DFT results

We ran r2SCAN+rVV10 on MnGaSi [Pnma, orthorhombic] and found that its V/N is 12 Å³ per atom. When MnCoZn2 [I4/mmm, tetragonal] (at p = 3 GPa) is calculated with r2SCAN meta-GGA, the DOS within ~0.2 eV of EF is 0.272 states/eV per atom, the mean carrier speed at the Fermi energy is 7.111 10⁵ m/s, the spin polarization near the Fermi level is -9.72 %, the C11 is 156.0 GPa, the C12 is 191.2 GPa and the C13 is 104.9 GPa.